Relaxed structures from a DFT study of Ge on B's site at the B core of the 90° Shockley partial in BAs (F-43m)

They can include metastable forms and reference structures, such as a clean host or a free molecule. Learned potentials proposed many of the starting structures, and made any amorphous part.

The defect in the dipole's cell (As288B287Ge, charge -1), relaxed in r2SCAN:
576
Lattice="16.5858 -16.6472 0.0114 18.557 16.6472 -0.0169 0 0 13.5337" pbc="T T T"
As 17.329 -14.207 0.033
B 19.237 -13.495 0.029
As 13.285 -11.451 0.021
As 19.149 -11.425 0.021
B 15.236 -10.742 0.023
B 21.063 -10.705 0.014
As 9.28 -8.694 0.015
As 15.202 -8.661 0.018
As 21.033 -8.655 0.012
B 11.254 -7.973 0.005
B 17.158 -7.968 0.018
As 17.178 -5.892 0.018
As 22.97 -5.934 0.005
B 24.91 -5.309 0.019
B 7.245 -5.197 0.011
B 13.264 -5.182 0.013
B 19.137 -5.203 0.015
As 24.925 -3.289 0.024
As 30.626 -3.19 0.017
As 7.164 -3.115 0.004
As 13.351 -3.095 0.015
As 19.218 -3.13 0.019
B 3.213 -2.43 0.029
B 15.364 -2.416 0.017
B 21.178 -2.445 0.014
As 21.339 -0.369 0.019
As 32.32 -0.371 0.027
As 15.592 -0.341 0.028
B 23.292 0.288 0.014
B 6.683 0.39 0.044
B 17.57 0.353 0.015
As 17.798 2.426 0.015
As 29.989 2.362 0.023
As 6.477 2.491 0.001
As 12.096 2.582 0.016
B 19.786 3.118 0.014
B 31.931 3.119 0.017
B 14.026 3.199 0.011
As 14.088 5.246 0.006
As 19.891 5.192 0.01
B 27.839 5.827 0
B 16.029 5.915 0.007
B 21.874 5.87 0.01
As 16.055 7.974 0.006
As 21.903 7.954 0.007
B 23.872 8.641 0.005
B 12.19 8.652 0.001
B 17.996 8.666 0.005
As 12.178 10.694 0.003
As 17.974 10.736 0.006
As 23.849 10.735 0.002
B 14.098 11.4 -0.001
B 19.913 11.432 0.005
As 19.835 13.508 0.01
B 15.934 14.189 0.007
As 2.99 -0.338 0.074
B 30.35 0.29 0.06
B 1.002 0.354 0.053
B 11.852 0.567 0.201
Ge 9.949 0.497 0.987
As 10.302 -3.01 1.601
As 9.279 2.711 1.58
B 7.356 5.978 1.647
As 14.408 -14.219 1.72
B 16.332 -13.503 1.721
As 16.236 -11.431 1.714
As 22.037 -11.394 1.696
B 12.255 -10.792 1.71
B 18.17 -10.732 1.711
As 12.236 -8.681 1.703
As 18.134 -8.661 1.708
As 23.928 -8.641 1.68
B 8.29 -7.976 1.708
B 14.21 -7.974 1.711
B 20.073 -7.963 1.705
B 25.875 -8.002 1.694
As 25.873 -5.977 1.699
As 8.287 -5.851 1.699
As 14.23 -5.881 1.712
As 20.089 -5.9 1.706
B 27.789 -5.276 1.701
B 16.211 -5.197 1.712
B 22.034 -5.223 1.699
B 10.278 -5.133 1.653
As 22.096 -3.157 1.704
As 27.78 -3.228 1.702
As 4.24 -3.108 1.723
As 16.296 -3.117 1.718
B 24.042 -2.503 1.703
B 29.682 -2.506 1.706
B 6.201 -2.375 1.736
B 12.399 -2.359 1.69
B 18.28 -2.426 1.714
As 29.367 -0.472 1.713
As 24.145 -0.409 1.706
As 18.461 -0.35 1.723
B 20.434 0.341 1.714
B 26.146 0.252 1.697
B 33.24 0.343 1.711
B 14.737 0.369 1.745
As 26.737 2.276 1.7
As 14.912 2.448 1.71
As 20.732 2.41 1.707
As 3.637 2.454 1.714
B 28.874 2.961 1.7
B 16.871 3.132 1.71
B 22.77 3.074 1.704
B 5.513 3.196 1.693
B 11.193 3.322 1.689
As 28.827 5.1 1.696
As 16.969 5.204 1.702
As 22.855 5.161 1.7
As 11.217 5.331 1.691
B 24.861 5.818 1.698
B 18.931 5.894 1.702
B 13.153 5.952 1.695
As 24.877 7.941 1.694
As 13.161 7.989 1.694
As 18.965 7.97 1.699
B 15.092 8.67 1.696
B 20.925 8.661 1.698
As 15.069 10.726 1.695
As 20.907 10.744 1.699
B 16.992 11.427 1.696
B 22.862 11.45 1.697
As 16.915 13.494 1.696
B 18.828 14.201 1.698
As 18.619 16.292 1.708
As 12.79 -0.295 1.786
B 3.967 0.375 1.775
As 6.037 -0.272 1.865
As 9.869 -0.329 3.249
B 9.401 -2.364 3.337
B 8.32 3.33 3.306
As 8.321 5.34 3.334
As 17.329 -14.206 3.413
B 19.238 -13.491 3.413
As 13.286 -11.454 3.401
As 19.149 -11.425 3.403
B 15.237 -10.744 3.403
B 21.068 -10.718 3.396
As 9.279 -8.695 3.397
As 15.204 -8.664 3.4
As 21.035 -8.661 3.393
B 11.249 -7.963 3.389
B 17.159 -7.969 3.4
B 22.965 -7.974 3.379
As 17.18 -5.894 3.4
As 22.97 -5.935 3.387
As 11.257 -5.844 3.376
B 24.911 -5.309 3.381
B 13.253 -5.167 3.405
B 19.139 -5.202 3.398
B 7.306 -5.125 3.403
As 24.926 -3.288 3.382
As 30.628 -3.189 3.396
As 13.316 -3.071 3.419
As 19.222 -3.13 3.401
As 7.289 -2.992 3.406
B 26.829 -2.596 3.418
B 3.195 -2.434 3.407
B 15.346 -2.409 3.417
B 21.181 -2.445 3.397
As 21.344 -0.369 3.401
As 32.325 -0.37 3.397
As 2.969 -0.341 3.422
B 23.298 0.288 3.402
B 30.356 0.291 3.358
B 0.992 0.354 3.407
B 17.561 0.355 3.436
As 23.714 2.348 3.414
As 17.8 2.428 3.406
As 29.989 2.362 3.381
As 12.028 2.487 3.385
As 6.459 2.563 3.406
B 25.819 2.98 3.42
B 13.982 3.146 3.396
B 19.788 3.12 3.399
B 31.932 3.118 3.385
As 25.845 5.106 3.406
As 14.067 5.215 3.388
As 19.894 5.197 3.393
B 27.84 5.826 3.39
B 16.016 5.897 3.392
B 21.88 5.878 3.39
B 10.254 5.978 3.379
As 10.254 8.003 3.384
As 16.046 7.964 3.388
As 21.913 7.968 3.388
B 12.193 8.66 3.381
B 17.99 8.659 3.39
B 23.89 8.664 3.385
As 12.18 10.7 3.38
As 17.968 10.731 3.388
As 23.883 10.775 3.385
B 14.1 11.403 3.39
B 19.906 11.428 3.389
As 19.825 13.504 3.388
B 15.936 14.19 3.387
As 15.572 -0.334 3.465
B 11.825 0.391 3.464
As 26.595 -0.589 3.55
B 6.933 0.57 3.704
B 8.556 0.575 4.468
As 9.188 2.539 4.949
As 24.295 -0.549 4.963
B 7.361 5.977 5.046
As 14.397 -14.224 5.102
B 16.326 -13.508 5.104
As 16.232 -11.435 5.097
As 22.033 -11.382 5.097
B 12.281 -10.757 5.09
B 18.167 -10.734 5.095
As 12.253 -8.663 5.083
As 18.132 -8.664 5.092
As 23.931 -8.636 5.072
B 8.289 -7.98 5.091
B 14.22 -7.964 5.09
B 20.071 -7.968 5.086
B 25.871 -7.979 5.083
As 8.289 -5.859 5.092
As 14.24 -5.878 5.09
As 20.088 -5.907 5.087
As 25.871 -5.949 5.085
B 27.807 -5.297 5.085
B 10.278 -5.153 5.083
B 16.22 -5.195 5.093
B 22.03 -5.232 5.08
As 27.794 -3.267 5.09
As 22.093 -3.18 5.081
As 4.22 -3.125 5.09
As 16.311 -3.119 5.098
As 10.301 -3.046 5.074
B 24.033 -2.562 5.068
B 29.659 -2.495 5.081
B 6.154 -2.373 5.09
B 12.347 -2.357 5.133
B 18.296 -2.425 5.096
As 29.507 -0.401 5.067
As 18.501 -0.35 5.111
B 20.472 0.346 5.099
B 27.529 0.293 5.127
B 33.244 0.341 5.093
B 3.845 0.372 5.125
As 26.987 2.333 5.094
As 14.892 2.444 5.1
As 20.735 2.416 5.091
As 3.631 2.462 5.096
B 16.864 3.126 5.094
B 22.754 3.091 5.086
B 28.959 3.074 5.082
B 5.512 3.219 5.1
B 11.129 3.187 5.069
As 11.178 5.247 5.066
As 16.966 5.201 5.087
As 22.85 5.173 5.083
As 28.88 5.16 5.078
B 24.85 5.846 5.08
B 13.123 5.91 5.075
B 18.93 5.889 5.086
As 13.147 7.961 5.071
As 18.964 7.965 5.082
As 24.872 7.953 5.077
B 15.084 8.65 5.078
B 20.924 8.654 5.081
As 15.067 10.708 5.075
As 20.903 10.737 5.079
B 16.99 11.423 5.079
B 22.855 11.439 5.077
As 16.917 13.495 5.078
B 18.834 14.201 5.083
As 18.64 16.295 5.093
As 5.796 -0.287 5.173
B 14.602 0.374 5.164
As 12.533 -0.263 5.264
As 8.659 -0.267 6.446
B 9.131 -2.337 6.678
B 23.465 0.294 6.732
As 23.755 2.361 6.746
B 25.83 3.01 6.748
B 8.34 3.265 6.677
As 8.319 5.294 6.724
As 17.329 -14.206 6.798
B 19.236 -13.492 6.796
As 13.286 -11.451 6.787
As 19.15 -11.421 6.787
B 15.237 -10.742 6.789
B 21.064 -10.697 6.781
As 9.284 -8.691 6.784
As 15.204 -8.66 6.785
As 21.037 -8.645 6.779
B 11.258 -7.976 6.774
B 17.161 -7.966 6.784
B 22.97 -7.956 6.765
As 11.277 -5.873 6.762
As 17.184 -5.89 6.785
As 22.983 -5.913 6.772
B 24.924 -5.266 6.779
B 7.255 -5.177 6.78
B 13.267 -5.182 6.783
B 19.146 -5.199 6.782
As 24.962 -3.224 6.776
As 30.632 -3.201 6.766
As 7.184 -3.085 6.777
As 13.352 -3.095 6.787
As 19.237 -3.125 6.785
B 26.89 -2.596 6.788
B 3.211 -2.43 6.796
B 15.366 -2.415 6.788
B 21.207 -2.441 6.776
As 21.442 -0.371 6.753
As 32.326 -0.373 6.79
As 2.99 -0.338 6.838
As 15.597 -0.34 6.809
B 30.355 0.29 6.791
B 1.002 0.354 6.815
B 17.585 0.352 6.797
As 17.804 2.426 6.788
As 29.989 2.363 6.786
As 6.485 2.494 6.78
As 12.068 2.559 6.796
B 19.794 3.115 6.786
B 31.933 3.118 6.782
B 14.003 3.185 6.779
As 25.851 5.124 6.756
As 14.078 5.236 6.773
As 19.894 5.191 6.78
B 27.845 5.833 6.767
B 16.021 5.911 6.775
B 21.878 5.869 6.779
B 10.247 5.956 6.754
As 10.25 7.988 6.757
As 16.051 7.971 6.772
As 21.906 7.956 6.775
B 12.193 8.638 6.762
B 23.876 8.648 6.772
B 17.993 8.664 6.772
As 12.184 10.672 6.761
As 17.972 10.735 6.771
As 23.856 10.745 6.77
B 14.099 11.39 6.761
B 19.911 11.432 6.772
As 19.833 13.507 6.775
B 15.936 14.185 6.769
As 27.116 -0.586 6.893
B 6.726 0.398 6.853
B 11.611 0.575 7.065
B 9.958 0.567 7.763
As 9.328 2.546 8.302
As 23.929 -8.64 8.448
B 10.281 -5.134 8.421
As 10.306 -3.016 8.363
B 7.358 5.976 8.415
As 14.409 -14.219 8.486
B 16.332 -13.501 8.486
As 16.236 -11.429 8.48
As 22.035 -11.388 8.462
B 12.259 -10.791 8.478
B 18.17 -10.727 8.477
As 12.24 -8.683 8.471
As 18.138 -8.656 8.475
B 8.292 -7.971 8.475
B 14.214 -7.974 8.478
B 20.078 -7.955 8.471
B 25.87 -7.994 8.462
As 25.87 -5.964 8.466
As 14.236 -5.88 8.479
As 20.101 -5.89 8.473
As 8.29 -5.846 8.466
B 27.809 -5.338 8.469
B 16.218 -5.195 8.479
B 22.049 -5.205 8.466
As 27.811 -3.327 8.469
As 4.236 -3.108 8.489
As 16.309 -3.115 8.484
As 22.129 -3.138 8.471
B 29.694 -2.567 8.473
B 24.084 -2.481 8.47
B 6.19 -2.367 8.501
B 12.39 -2.355 8.455
B 18.3 -2.425 8.479
As 29.447 -0.537 8.479
As 18.523 -0.353 8.487
As 24.287 -0.406 8.472
As 12.738 -0.282 8.534
B 20.541 0.338 8.479
B 26.222 0.283 8.466
B 33.239 0.342 8.475
B 3.95 0.377 8.539
B 14.703 0.37 8.499
As 26.747 2.31 8.467
As 14.905 2.446 8.472
As 20.764 2.408 8.473
As 3.633 2.458 8.479
B 28.879 2.966 8.467
B 16.868 3.132 8.474
B 22.799 3.064 8.47
B 5.507 3.206 8.456
B 11.178 3.313 8.454
As 28.833 5.106 8.463
As 16.967 5.204 8.468
As 22.867 5.158 8.467
As 11.205 5.317 8.459
B 24.866 5.83 8.464
B 13.143 5.942 8.462
B 18.93 5.894 8.468
As 24.879 7.948 8.461
As 13.159 7.978 8.46
As 18.964 7.969 8.465
B 15.089 8.665 8.462
B 20.924 8.661 8.464
As 15.068 10.721 8.462
As 20.906 10.744 8.465
B 16.99 11.424 8.462
B 22.86 11.452 8.464
As 16.912 13.491 8.462
B 18.824 14.2 8.463
As 18.616 16.292 8.47
As 6.004 -0.267 8.629
As 9.855 -0.242 9.777
As 27.134 -0.584 10.032
B 8.342 3.283 10.022
B 22.971 -7.959 10.143
As 11.261 -5.846 10.138
B 9.404 -2.305 10.058
As 12.032 2.489 10.138
As 8.328 5.307 10.082
B 10.249 5.974 10.142
As 10.251 7.998 10.149
As 17.326 -14.204 10.179
B 19.234 -13.486 10.177
As 13.287 -11.454 10.169
As 19.148 -11.42 10.168
B 15.238 -10.744 10.17
B 21.067 -10.711 10.16
As 9.282 -8.691 10.163
As 15.206 -8.663 10.168
As 21.04 -8.652 10.16
B 11.252 -7.962 10.155
B 17.162 -7.967 10.167
As 17.186 -5.891 10.167
As 22.984 -5.914 10.155
B 24.925 -5.266 10.156
B 13.255 -5.167 10.168
B 19.147 -5.198 10.165
B 7.306 -5.117 10.166
As 24.963 -3.223 10.163
As 30.634 -3.2 10.18
As 13.319 -3.072 10.174
As 19.239 -3.125 10.168
As 7.291 -2.978 10.161
B 26.893 -2.595 10.15
B 3.186 -2.435 10.17
B 15.35 -2.408 10.175
B 21.209 -2.441 10.168
As 21.444 -0.372 10.201
As 32.334 -0.372 10.166
As 2.946 -0.342 10.18
As 15.58 -0.334 10.2
B 23.469 0.295 10.214
B 30.362 0.288 10.16
B 0.979 0.354 10.171
B 11.796 0.406 10.204
B 17.577 0.355 10.179
As 17.806 2.428 10.163
As 23.756 2.362 10.194
As 29.99 2.362 10.151
As 6.456 2.569 10.156
B 25.831 3.011 10.186
B 13.982 3.15 10.16
B 19.797 3.117 10.158
B 31.934 3.116 10.153
As 25.852 5.124 10.172
As 14.066 5.216 10.154
As 19.898 5.195 10.156
B 27.845 5.833 10.157
B 16.014 5.898 10.158
B 21.884 5.875 10.154
As 16.045 7.964 10.155
As 21.915 7.967 10.153
B 12.195 8.644 10.154
B 17.988 8.659 10.156
B 23.891 8.667 10.151
As 12.186 10.675 10.156
As 17.966 10.73 10.155
As 23.884 10.779 10.15
B 14.101 11.392 10.162
B 19.903 11.427 10.155
As 19.819 13.502 10.154
B 15.939 14.186 10.158
B 6.881 0.567 10.419
B 8.527 0.562 11.079
As 9.182 2.516 11.7
As 12.253 -8.662 11.849
As 23.931 -8.639 11.828
B 25.871 -7.98 11.845
B 10.278 -5.142 11.834
As 27.794 -3.268 11.849
As 10.3 -3.026 11.801
B 6.14 -2.375 11.846
B 27.531 0.293 11.806
As 26.988 2.333 11.839
B 11.128 3.178 11.824
As 11.175 5.242 11.829
As 16.968 5.202 11.849
As 22.85 5.173 11.85
As 28.881 5.161 11.846
B 24.85 5.846 11.847
B 13.123 5.908 11.845
B 18.932 5.889 11.848
B 7.361 5.971 11.79
As 13.146 7.96 11.845
As 18.964 7.965 11.847
As 24.872 7.954 11.845
B 15.084 8.65 11.847
B 20.923 8.653 11.846
As 15.067 10.707 11.849
As 20.9 10.735 11.844
B 16.99 11.422 11.848
B 22.851 11.436 11.842
As 14.397 -14.224 11.872
B 16.325 -13.508 11.872
As 16.232 -11.435 11.865
As 22.031 -11.382 11.858
B 12.281 -10.757 11.859
B 18.167 -10.734 11.862
As 18.132 -8.663 11.859
B 8.29 -7.978 11.855
B 14.22 -7.964 11.857
B 20.071 -7.968 11.854
As 25.871 -5.95 11.85
As 8.288 -5.857 11.853
As 14.24 -5.878 11.855
As 20.088 -5.907 11.856
B 27.807 -5.298 11.854
B 16.219 -5.195 11.857
B 22.03 -5.233 11.851
As 22.092 -3.181 11.86
As 4.21 -3.129 11.852
As 16.31 -3.118 11.858
B 24.032 -2.564 11.873
B 29.66 -2.496 11.864
B 12.353 -2.358 11.89
B 18.295 -2.424 11.856
As 29.509 -0.402 11.882
As 5.743 -0.284 11.906
As 18.498 -0.35 11.859
B 20.47 0.346 11.855
B 33.243 0.341 11.87
B 3.81 0.376 11.88
B 14.623 0.373 11.899
As 14.899 2.447 11.857
As 20.734 2.416 11.854
As 3.625 2.465 11.857
B 16.869 3.127 11.853
B 22.754 3.091 11.854
B 28.96 3.074 11.851
B 5.51 3.22 11.855
As 16.917 13.494 11.851
B 18.833 14.201 11.852
As 18.638 16.294 11.862
As 24.288 -0.551 11.987
As 12.577 -0.273 11.96
As 8.512 -0.388 12.969
B 9.109 -2.389 13.409
As 26.582 -0.589 13.371
B 8.322 3.286 13.419
B 22.964 -7.972 13.527
As 11.272 -5.865 13.522
B 26.827 -2.595 13.518
As 23.712 2.349 13.527
B 25.819 2.981 13.514
As 25.844 5.108 13.522
As 8.31 5.312 13.475
B 10.248 5.956 13.515
As 10.251 7.989 13.521
